HSE run on single O₂ molecule in an interstitial position in amorphous InGaZnO₄, at a site beside a void where it rests at charge 0 as a triplet O2 molecule, with O bonded to no metal, and O bonded to Zn at 2.25 Å (remark: a learned potential made the glass; not checked against measurements, and a related check on crystals missed; one site in one model) finished: (0/−2) defect level below the bottom of the conduction band = 0.62 eV, (0/−1) defect level below the bottom of the conduction band = 0.82 eV, (−1/−2) defect level below the bottom of the conduction band = 0.42 eV